Simulation summary

Task: estimate the DFT (PBEsol) result for a neutral Si vacancy (site 1 of 2) in NbTi3Si4 (Pmmm) (under +1% of biaxial strain in the (001) plane (on the ordered crystal's own axes), 32-atom cell).
Answer: average nearest-neighbor outward relaxation at the defect site -0.026 Å and maximum host-atom displacement Δr_max 0.098 Å

Task: estimate the DFT (r2SCAN) result for neutral v_{Sn} (next to 3 Ge and 1 Si) in ordered Sn₀.₂Si₀.₁Ge₀.₇ (#8) (30 atoms per supercell).
Answer: average nearest-neighbor outward relaxation at the defect site -0.332 Å and maximum host-atom displacement Δr_max 0.510 Å

Task: estimate the DFT (PBEsol) result for neutral v_{Nb} in 2H-NbLiS₂ (32 atoms per supercell).
Answer: average nearest-neighbor outward relaxation at the defect site 0.008 Å and maximum host-atom displacement Δr_max 0.106 Å

Q: What does DFT (PBEsol) give for neutral v_{Zn} in Ni₃ZnO₄ (#166) (32 atoms per supercell)?
A: The average nearest-neighbor outward relaxation at the defect site is 0.054 Å and the maximum host-atom displacement Δr_max is 0.118 Å.

Q: What does DFT (PBEsol) give for neutral Ga_{In} in Ga₂InAs₂Sb (#8) (-1% biaxial strain in the (001) plane of the ordered structure, 30-atom supercell)?
A: The average nearest-neighbor outward relaxation at the defect site is -0.132 Å and the maximum host-atom displacement Δr_max is 0.138 Å.

Task: estimate the PBE+D3(BJ) result for neutral Hg_{Cd} in ordered Cd₀.₅Hg₀.₅I₂ (#115) (24 atoms per supercell).
Answer: average nearest-neighbor outward relaxation at the defect site 0.024 Å and maximum host-atom displacement Δr_max 0.025 Å

Task: estimate the DFT (PBE) result for neutral Sb_{As} in ordered GaAs₀.₅Sb₀.₅ (#156) (36 atoms per supercell).
Answer: average nearest-neighbor outward relaxation at the defect site 0.124 Å and maximum host-atom displacement Δr_max 0.149 Å

Task: estimate the DFT (PBEsol) result for neutral v_{Si} (site 1 of 2) in ZrHfSi₂O₈ (#119) (36 atoms per supercell).
Answer: average nearest-neighbor outward relaxation at the defect site 0.044 Å and maximum host-atom displacement Δr_max 0.072 Å

Q: What does DFT (PBEsol) give for a neutral N vacancy in Ga2NAs (P-4m2) (32-atom cell)?
A: The average nearest-neighbor outward relaxation at the defect site is -0.021 Å and the maximum host-atom displacement Δr_max is 0.441 Å.

Q: What does DFT (PBEsol) give for neutral v_{Si} (site 1 of 3) in ordered Ge₁.₅Si₁.₅N₄ (#6) (28 atoms per supercell)?
A: The average nearest-neighbor outward relaxation at the defect site is 0.095 Å and the maximum host-atom displacement Δr_max is 0.215 Å.

Q: What does PBE+D3(BJ) give for neutral v_{In} in beta-indium monoselenide (32 atoms per supercell)?
A: The average nearest-neighbor outward relaxation at the defect site is -0.747 Å and the maximum host-atom displacement Δr_max is 1.349 Å.

Q: What does DFT (PBE) give for neutral v_{Si} (site 1 of 2) in TiHfSi₂O₈ (#119) (36 atoms per supercell)?
A: The average nearest-neighbor outward relaxation at the defect site is 0.216 Å and the maximum host-atom displacement Δr_max is 0.622 Å.

Q: What does PBE+D3(BJ) give for neutral Se_{S} (site 1 of 3) in WNbS₃Se (#156) (24 atoms per supercell)?
A: The average nearest-neighbor outward relaxation at the defect site is 0.027 Å and the maximum host-atom displacement Δr_max is 0.027 Å.

Task: estimate the DFT (r2SCAN) result for a neutral Al vacancy (site 1 of 2) in ScGa3Al2N6 (Cm) (36-atom cell).
Answer: average nearest-neighbor outward relaxation at the defect site 0.239 Å and maximum host-atom displacement Δr_max 0.265 Å

Q: What does rev-vdW-DF2 give for neutral v_{Mo} (site 4 of 4) in ordered MoSe₀.₂₅Te₁.₇₅ (#156) (36 atoms per supercell)?
A: The average nearest-neighbor outward relaxation at the defect site is -0.083 Å and the maximum host-atom displacement Δr_max is 0.098 Å.

Q: What does DFT (PBE) give for a neutral As vacancy in GaAlAsSb (R3m) (28-atom cell)?
A: The average nearest-neighbor outward relaxation at the defect site is -0.181 Å and the maximum host-atom displacement Δr_max is 0.846 Å.

Task: estimate the DFT (PBEsol) result for a neutral Cs vacancy (3-fold site) in Cs2Se (Pnma) (24-atom cell).
Answer: average nearest-neighbor outward relaxation at the defect site 0.310 Å and maximum host-atom displacement Δr_max 0.430 Å

Q: What does DFT (PBE) give for neutral v_{In} (site 1 of 5) in AlIn₅N₆ (#156) (36 atoms per supercell)?
A: The average nearest-neighbor outward relaxation at the defect site is 0.208 Å and the maximum host-atom displacement Δr_max is 0.268 Å.

Q: What does r²SCAN+rVV10 give for neutral v_{Ge} in ordered Ge₀.₅Si₀.₅C (#187) (36 atoms per supercell)?
A: The average nearest-neighbor outward relaxation at the defect site is -0.119 Å and the maximum host-atom displacement Δr_max is 0.119 Å.

Task: estimate the DFT (r2SCAN) result for neutral v_{S} (site 2 of 2) in SnMg₂S₃ (#71) (30 atoms per supercell).
Answer: average nearest-neighbor outward relaxation at the defect site -0.078 Å and maximum host-atom displacement Δr_max 0.462 Å

Q: What does DFT (PBE) give for neutral Se_{S} in CdPbSSe (#160) (28 atoms per supercell)?
A: The average nearest-neighbor outward relaxation at the defect site is 0.059 Å and the maximum host-atom displacement Δr_max is 0.076 Å.

Q: What does DFT (PBEsol) give for neutral Au_{In} in InAuSe₂ (#160) (28 atoms per supercell)?
A: The average nearest-neighbor outward relaxation at the defect site is -0.050 Å and the maximum host-atom displacement Δr_max is 0.152 Å.

Q: What does DFT (PBE) give for neutral Al_{Ga} in Al₃GaN₃P (#156) (32 atoms per supercell)?
A: The average nearest-neighbor outward relaxation at the defect site is -0.057 Å and the maximum host-atom displacement Δr_max is 0.058 Å.

Q: What does DFT (PBEsol) give for neutral v_{Na} in ilmenite sodium antimonate (#148) (40 atoms per supercell)?
A: The average nearest-neighbor outward relaxation at the defect site is 0.037 Å and the maximum host-atom displacement Δr_max is 0.164 Å.

Q: What does PBE+D3(BJ) give for neutral v_{W} (site 1 of 2) in MoW₂TaSe₈ (#25) (24 atoms per supercell)?
A: The average nearest-neighbor outward relaxation at the defect site is 0.021 Å and the maximum host-atom displacement Δr_max is 0.117 Å.

Q: What does DFT (PBE) give for a neutral Mn vacancy in L12 MnPt3 (Pm-3m) (32-atom cell)?
A: The average nearest-neighbor outward relaxation at the defect site is -0.027 Å and the maximum host-atom displacement Δr_max is 0.027 Å.

Task: estimate the rev-vdW-DF2 result for neutral v_{Cr} (site 2 of 2) in CrCl₃ (chromium trichloride) (#153) (24 atoms per supercell).
Answer: average nearest-neighbor outward relaxation at the defect site 0.078 Å and maximum host-atom displacement Δr_max 0.171 Å

Task: estimate the DFT (PBEsol) result for a neutral Co vacancy (4-fold site) in Hf4Co7Ge6 (Im-3m) (34-atom cell).
Answer: average nearest-neighbor outward relaxation at the defect site -0.075 Å and maximum host-atom displacement Δr_max 0.075 Å

Task: estimate the DFT (PBE) result for a neutral Ni vacancy in CaNi2Si2 (I4/mmm) (25-atom cell).
Answer: average nearest-neighbor outward relaxation at the defect site -0.109 Å and maximum host-atom displacement Δr_max 0.139 Å

Q: What does DFT (r2SCAN) give for neutral v_{Pt} in PtRh (#166) (32 atoms per supercell)?
A: The average nearest-neighbor outward relaxation at the defect site is -0.059 Å and the maximum host-atom displacement Δr_max is 0.093 Å.

Task: estimate the DFT (PBEsol) result for neutral v_{Hf} (site 1 of 2) in TiZrHf₂O₈ (#6) (24 atoms per supercell).
Answer: average nearest-neighbor outward relaxation at the defect site 0.229 Å and maximum host-atom displacement Δr_max 1.352 Å

Task: estimate the DFT (r2SCAN) result for neutral Va_{Nb} (site 2 of 2) in TaNb₂VO₈ (#35) (24 atoms per supercell).
Answer: average nearest-neighbor outward relaxation at the defect site 0.210 Å and maximum host-atom displacement Δr_max 0.400 Å